* monoclinic HfO2 [P21/c], interstitial Au, net spin 0 μB at charge +3 and 1 μB at charge +2: r²SCAN (remark: one charge is never the lowest (negative U); from an extrapolated curve; such barriers missed their lab check, and real ones can be far lower) classical capture barrier from the configuration-coordinate curves (electron capture at charge +3) 0.68 eV
* β-Si3N4, point defect O_N, on the N site with 3 Si neighbours at a mean 1.73 Å, net spin 0 μB at charge +1 and 1 μB at charge 0: HISS (remark: one charge is never the lowest (negative U); one vibration describes it poorly; from an extrapolated curve; such barriers missed their lab check, and real ones can be far lower) classical capture barrier from the configuration-coordinate curves (electron capture at charge +1) 0.34 eV, Marcus capture barrier (electron capture at charge +1) 0.09 eV, Marcus capture barrier (hole capture at charge 0) 0.25 eV